Simulation summary

According to HSE06 hybrid DFT, tetragonal Al2 Cu2 Ir1 Ni2 Pt1 (P-4m2, #115) has a calculated electronic band gap of 0.00 eV.